DFT results

Within r2SCAN, FeIrLiMnPt2 [P4/mmm] is found to have a bulk modulus K of 139 GPa.